ωB97M-V/SMD//B3LYP-D4 predicts that the aqueous cleavage of the Hf-O bond of Hf(OH)3-OZr(OH)3 (a cluster model of doped or mixed HfO2) by OH⁻ (3 further explicit waters, etchant at 1 mol/L, hydrolysis) (remark: this method missed its lab check; the metal has fewer neighbors than in many solids, so may react far more easily than its film; the metal may hold too few waters; ωB97M-V's barriers on metals are below measured ones; forms with a further bridge, which can be much lower, were left out) has an activation free energy at 25 °C (largest rise from the reactants or any earlier minimum) of 53.1 kJ mol⁻¹ and a common logarithm of the transition-state theory (TST) rate per bond per second in 1 molar etchant at 25 °C of 3.5.